First-principles data

CH₃NH₂ adsorbed on Si-terminated IrSi(011) (axes b < a < c) by rev-vdW-DF2 (remark: this method missed its lab check) => adsorption energy (negative if bound) -1.57 eV, formation energy (against CH4(g), NH3(g) and H2(g)) -0.53 eV
a-In-Zn-O (cation ratio In:Zn = 1:1), O atom (bonded to 4 In; 1.66 Å from the defect) at interstitial H (charge +1; as a hydroxyl; nearest metals Zn at 2.4 Å, In at 2.5 Å, Zn at 2.6 Å, In at 2.6 Å and In at 2.7 Å) by r2SCAN (remark: not checked against measurements; a learned potential made the glass; without the cell's charged background, about 0.2 eV higher per unit of positive charge; with the core hole its sign may differ) => initial-state O 1s binding-energy shift (relative to its element's mean in the defect-free film) -0.13 eV, initial-state O 1s binding-energy shift (relative to the same atom without the defect) 0.03 eV
Ga substituting for one Mo atom at a depth of 1.4 Å in Mo(100) by RPBE on rescaled rev-vdW-DF2 geometries (remark: the same calculation in rev-vdW-DF2 missed its lab check on pure metals) => substitution energy (Ga taken from gaseous GaH3 minus 3/2 H2, Mo returned to solid Mo) -0.76 eV
Ag atom inserted into amorphous Ru₃₇Ta₃₇N₂₆, relaxed from the largest voids, site-averaged by PBEsol on r2SCAN geometries (remark: the same calculation in r2SCAN missed its lab check; a learned potential made the glass; single hops understate the barrier to diffusion) => barrier of the easiest single hop 1.55 eV, solution energy at the easiest hop's saddle (against bulk Ag) 3.59 eV
Mg at the Rh/α-Al₂O₃ coincidence phase boundary, (111) plane of Rh against the Al-terminated (0001) plane of α-Al₂O₃, 1 solute per 0.75 nm², 3:1 surface unit cell match, twist angle 30°, Al₂O₃ strain -2.2% and -2.2% by r2SCAN (remark: not checked against measurements; an idealized interface, with no sites tried inside the Al2O3; the cell's two interfaces act on each other across the thin layer; a lower structure may exist; a lower, rearranged form isn't counted; the host has moments that may be an artifact) => free-surface segregation energy from a substitutional site in bulk Rh (negative if bound) (solute on the Rh fracture surface) -0.66 eV
reaction of adsorbed AlH₃Cl with adsorbed IrCl₂ to form adsorbed AlH₂Cl and IrHCl₂ on Ir(111) by rev-vdW-DF2 (remark: this method puts whole depositions too far uphill; a bond is so stretched that an adsorbate may be little more than its pieces) => reaction energy (each species adsorbed separately) -0.10 eV
Y2AlGe3 (space group Pnma), r2SCAN structure, axes b < a < c by PBEsol => product ρλ of resistivity and mean free path (constant mean free path, along a) 15.6 ×10⁻¹⁶ Ω m², product ρλ of resistivity and mean free path (constant mean free path, along b) 39.1 ×10⁻¹⁶ Ω m², product ρλ of resistivity and mean free path (constant mean free path, along c) 50.3 ×10⁻¹⁶ Ω m², product ρλ of resistivity and mean free path (constant mean free path, from the conductivity's mean over directions) 27.4 ×10⁻¹⁶ Ω m²
non-crystalline Al₂O₃ with 7.2 surface OH groups per square nanometer, reaction OH* + imidazole → N2C3H3* + H2O, 1.11 nm² surface unit cell, gas-phase pressure of 10 Pa by transition-state theory on ωB97M-V//r2SCAN+rVV10 (remark: r2SCAN+rVV10 missed its lab check on sticking probabilities; one patch of a glass that a learned potential made; other bonds change too; the slab has a lower form) => log10 of the net rate per site in s⁻¹, ignoring competing reactions (150 °C) -11.4, log10 of the net rate per site in s⁻¹, ignoring competing reactions (250 °C) -6.1, log10 of the net rate per site in s⁻¹, ignoring competing reactions (350 °C) -3.6, log10 of the net rate per site in s⁻¹, ignoring competing reactions (450 °C) -2.7
gas-phase reaction CuCl → Cu + Cl by a collision-limit estimate on ωB97M(2)//PBE0-D3(BJ) (remark: not checked against measurements) => log10 of an upper bound on the high-pressure rate constant in s⁻¹ (200 °C) -25.6, log10 of an upper bound on the high-pressure rate constant in s⁻¹ (300 °C) -18.6, log10 of an upper bound on the high-pressure rate constant in s⁻¹ (400 °C) -13.6
hafnium ad-atom on a free-standing InSe sheet one layer thick by r2SCAN+rVV10 (remark: such values missed their lab check) => transition level above valence band (+2/+1) 0.22 eV, transition level below conduction band (+2/+1) 1.85 eV, transition level relative to the vacuum level (+2/+1) -6.05 eV
low-density amorphous InGaZnO₄ (5.24 g/cm³), O atom (bonded to 2 In, 1 Ga and 1 Zn; 3.17 Å from the defect) (the higher in shift of 2 such) at an O vacancy (charge +2; the missing O was bonded to 2 Ga and 1 Zn; nearest metals Zn at 2.3 Å, Ga at 2.5 Å, Ga at 2.7 Å, In at 3.3 Å and Ga at 3.8 Å) by r2SCAN (remark: not checked against measurements; a learned potential made the glass; includes a lasting rearrangement of the glass; without the cell's charged background, about 0.2 eV higher per unit of positive charge; with the core hole its sign may differ) => initial-state O 1s binding-energy shift (relative to its element's mean in the defect-free film) 0.51 eV, initial-state O 1s binding-energy shift (relative to the same atom without the defect) -0.08 eV
Zr2Ni2Sn (space group P42/mnm), r2SCAN structure by PBEsol => product ρλ of resistivity and mean free path (constant mean free path, along a) 27.8 ×10⁻¹⁶ Ω m², product ρλ of resistivity and mean free path (constant mean free path, along c) 17.2 ×10⁻¹⁶ Ω m², product ρλ of resistivity and mean free path (constant mean free path, from the conductivity's mean over directions) 23.1 ×10⁻¹⁶ Ω m²
gas-phase dissociative electron attachment e⁻ + Ti(vinyl)4 → Ti(vinyl)3⁻ (rearranged) + C2H3 by PBE0-D3(BJ)//ωB97X-D3(BJ) (remark: not checked against measurements; a ground state's spin is unsure) => thermochemical threshold energy at 0 K 1.97 eV
cubic Y2O3 (space group Ia-3), Pt on Y's site, on the 24d site with 6 O neighbours at a mean 2.28 Å by r2SCAN (remark: the spin is unsure) => local moment on the Pt atom (charge +3, in its PAW sphere) 0.71 μB, local moment on the Pt atom (charge +2, in its PAW sphere) 0.43 μB, local moment on the Pt atom (charge 0, in its PAW sphere) 0.60 μB
the gas-phase dissociative electron attachment e⁻ + InBr3(OMe2) → InBr2(OMe2)⁻ + Br by B2GP-PLYP-D3(BJ)//ωB97X-D3(BJ) (remark: not checked against measurements) => thermochemical threshold energy at 0 K 0.51 eV
niobium subnitride (space group P3̄1m, No. 162), Cu_{N}, most stable of the symmetry-inequivalent sites, chemical-potential limits from the pure elements or the onset of spontaneous vacancies, other compounds neglected by optB86b-vdW on r2SCAN geometries (remark: not checked against measurements) => solution energy (Nb-rich, Cu from bulk Cu) 3.10 eV, solution energy (N-rich, Cu from bulk Cu) 6.25 eV
wurtzite GaN (space group P63mc), As on Ga's site, net spin 0 μB at charge +2 and 1 μB at charge +1 by HSE06 (remark: one charge is never the lowest (negative U)) => mass-weighted displacement ΔQ between the charge states (+2/+1) 1.95 amu^½ Å, largest displacement of an atom between the charge states (+2/+1) 0.34 Å
the reaction CH3CH(CH3)OH* → CH3CH(CH3)O* + H* on W(110) by RPBE//rev-vdW-DF2 (remark: not checked against measurements) => reaction energy (each species adsorbed separately) -1.19 eV
the aqueous cleavage of the Sn-O bond of Sn(OH)3-OSi(OH)3 (a cluster model of a silicate of Sn) by H2O2 (keeping its O-O bond), 3 further explicit waters, etchant at 1 mol/L, a path on which the metal first binds the new group by ωB97M-V/SMD//B3LYP-D4 (remark: this method missed its lab check; the metal has fewer neighbors than in many solids, so may react far more easily than its film; the metal may hold too few waters; ωB97M-V's barriers on metals are below measured ones; forms with a further bridge, which can be much lower, were left out) => gas-phase electronic part of the Gibbs energy barrier at 25 °C 43.4 kJ/mol, continuum solvation part of the Gibbs energy barrier at 25 °C 6.0 kJ/mol, zero-point part of the Gibbs energy barrier at 25 °C -0.4 kJ/mol, thermal enthalpy part of the Gibbs energy barrier at 25 °C -3.1 kJ/mol, entropic (-TΔS) part of the Gibbs energy barrier at 25 °C 6.7 kJ/mol
niobium metal (space group Im3̄m, No. 229), free-standing 2.99 nm thick (100) film, 18 atomic layers thick, [001] transport direction, T = 300 K by PBEsol + non-self-consistent spin-orbit coupling on rescaled r2SCAN geometries (remark: not checked against measurements) => ballistic conductance per width (Fermi level shifted by -0.2 eV) 64.3 G₀/nm, ballistic conductance per width (Fermi level shifted by -0.1 eV) 59.3 G₀/nm, ballistic conductance per width (Fermi level shifted by +0.1 eV) 49.8 G₀/nm, ballistic conductance per width (Fermi level shifted by +0.2 eV) 42.9 G₀/nm
gaseous Zn(NHMe)2, name: bis(methylamido)zinc by B2GP-PLYP-D3(BJ)//ωB97X-D3(BJ) (remark: not checked against measurements) => vertical ionization energy 8.18 eV, adiabatic ionization energy 7.90 eV
Si dangling bond bonded to two C atoms and one N atom near the interface between nitrided SiO₂ and 4H-SiC(112̄0), 0.6 Å into the 4H-SiC from interface 1, total charge +1, reaction: Si-H + H in a bond of the channel → bare Si + H2 by HSE06 + transition-state theory with a kT/h prefactor (remark: one path at one site in one model; the bonds that change differ from those named; this method missed its lab check) => log10 of the zero-point-corrected forward rate per second (at 125 °C) 3.9, log10 of the zero-point-corrected forward rate per second (at 400 °C) 7.8, log10 of the zero-point-corrected reverse rate per second (at 125 °C) 0.2, log10 of the zero-point-corrected reverse rate per second (at 400 °C) 5.6
the aqueous cleavage of the Si-O bond of Si(OH)2F-OSiH3 (a cluster model of SiO2) by water (helped by H2SO4), 3 further explicit waters, etchant at 1 mol/L, its parts already together, associative path by LC-ωPBE-D3(BJ)/SMD//B3LYP-D4 (remark: this method missed its lab check) => Gibbs energy of the reactant complex relative to the separated reactants (25 °C) 21.4 kJ/mol, Gibbs energy of the first transition state relative to the separated reactants (Si-O forms, 25 °C) 56.5 kJ/mol, Gibbs energy of the first intermediate relative to the separated reactants (adduct, 25 °C) 40.3 kJ/mol, Gibbs energy of the second transition state relative to the separated reactants (H transfer, 25 °C) 60.2 kJ/mol, Gibbs energy of the second intermediate relative to the separated reactants (adduct, 25 °C) 57.5 kJ/mol, Gibbs energy of the third intermediate relative to the separated reactants (adduct, 25 °C) 59.6 kJ/mol
La3Pd4Si4 (space group Immm), r2SCAN structure, axes a < b < c by r2SCAN + SOC => product ρλ of resistivity and mean free path (constant mean free path, along a) 13.0 ×10⁻¹⁶ Ω m², product ρλ of resistivity and mean free path (constant mean free path, along b) 15.9 ×10⁻¹⁶ Ω m², product ρλ of resistivity and mean free path (constant mean free path, along c) 27.9 ×10⁻¹⁶ Ω m², product ρλ of resistivity and mean free path (constant mean free path, from the conductivity's mean over directions) 17.1 ×10⁻¹⁶ Ω m²
2H-tungsten(IV) selenide (space group P6₃/mmc, No. 194), Hᵢ, 2H structure, lattice parameters fixed at measured values, net charge +1 by r2SCAN => Bader charge of W (mean over 3 atoms 1.9 Å from the defect's centre) 1.16 e, Bader charge of Se (mean over 6 atoms 2.6 Å from the defect's centre) -0.49 e, Bader charge of W (mean over 3 atoms 3.8 Å from the defect's centre) 1.10 e, Bader charge of Se (mean over 3 atoms 4.1 Å from the defect's centre) -0.52 e
planar-constrained hexagonal h-AlN with 8.33% of the cations replaced by Ca and 8.33% by Si, film constrained in plane to the (0001) net of the wurtzite phase, equibiaxial strain +2%, alloy modeled by one Al₄₀Ca₄Si₄N₄₈ SQS by LDA (remark: not checked against measurements) => energy relative to the wurtzite film 277.2 meV per formula unit
a shorted capacitor of wurtzite Al0.75Y0.25N (0001) between N-ended TaN(111) electrodes, 8 cation planes thick, ordered alloy with zigzag chains of the rarer cation, rock-salt TaN strained to fit the film, abrupt single-domain model by r2SCAN+rVV10 (remark: not checked against measurements) => mean out-of-plane polar cation-anion offset in the bulk 0.57 Å
a-InGaZnO (In:Ga:Zn = 1:1:2), In atom (bonded to 5 O; 2.73 Å from the defect) at interstitial H (charge +1; as a hydroxyl; nearest metals Ga at 2.5 Å, Zn at 2.6 Å, Zn at 2.6 Å, Ga at 2.7 Å and In at 2.7 Å) by HSE06 on r2SCAN geometries (remark: such values missed their lab check, which had only other elements; a learned potential made the glass; the sign means little, as η is near 1) => quadrupole coupling C_Q of ¹¹⁵In 224 MHz
the gas-phase dissociative electron attachment e⁻ + Mo(NH2)3 → Mo(NH2)2⁻ + NH2 by CCSD(T)//ωB97X-D3(BJ) (remark: not checked against measurements) => thermochemical threshold energy at 0 K 3.00 eV
O_C substitutional defect in the TaC(001)/m-HfO₂(001)/TaC(001) heterostructure, 1.1 Å from the outermost electrode layer at interface 1, site with 1 Hf + 5 Ta nearest neighbours, areal density 7.5×10¹³ cm⁻² by LAK (remark: one site in one model; the defect moves or rebonds away from this site; includes another atom's leaving its site) => Bader charge of the O atom -1.37 e
the reaction Al(CH3CH(CH2)CH3)F2* → AlF2* + CH3CH(CH2)CH3* on Al-terminated Al3Ta(110) by r2SCAN+rVV10//rev-vdW-DF2 (remark: the same calculation in rev-vdW-DF2 missed its lab check; an earlier saddle may be higher) => activation barrier from the adsorbed reactant 1.11 eV, energy of the transition state relative to the gas-phase reactant -1.44 eV
dissociative electron attachment to gas-phase PdOF yielding F⁻ and PdO by ωB97M-V//ωB97X-D3(BJ) (remark: not checked against measurements) => thermochemical threshold energy at 0 K 0.27 eV